Simulation summary

## CH3GeNO (Pnma)
DFT-PBEsol results
electron band mass: 1.05 mₑ